At the r2SCAN+rVV10//PBE0-D3(BJ) level, the gas-phase reaction Al(C2H5)2Cl → Al(C2H5) + CH3CH2Cl (remark: not checked against measurements) shows a heat of reaction, ΔH, at 298 K of 344.5 kJ mol⁻¹.

At the PBE0-D3(BJ)//ωB97X-D3(BJ) level, the homogeneous gas reaction in which Rh(CH2CHCH2)(CO)2 and Si2H6 swap ligands to yield RhH(CO)2 and CH2CHCH2SiH2SiH3 (remark: not checked against measurements) shows a reaction enthalpy ΔHr (298 K) of 115.3 kJ mol⁻¹.

At the rev-vdW-DF2//PBE0-D3(BJ) level, the gas-phase reaction SiH3OCH(CH2N(CH3)2)(CH3) → SiH3OC(CH2)(CH3) + HN(CH3)2 (remark: not checked against measurements) shows a heat of reaction, ΔH, at 298 K of 64.8 kJ mol⁻¹.

According to r2SCAN-D4//ωB97X-D3(BJ), the gas-phase reaction NH3 + Si(OH)3(Si(OH)3) → SiH(OH)3 + Si(OH)3(NH2) (second reactant: a molecular model of an oxygen vacancy, which is an Si-Si bond; surface modeled: silica) (remark: not checked against measurements) has a reaction enthalpy ΔHr (298 K) of -89.1 kJ mol⁻¹.